vdW-DF2 predicts that the calcium cadmium oxide Ca3CdO4 in Pmmm, No. 47 has a cell volume per atom of 14.6 Å³ per atom. DFT-PBEsol gives KHIBr in P63mc, No. 186 a cell volume per atom of 40.3 Å³ per atom.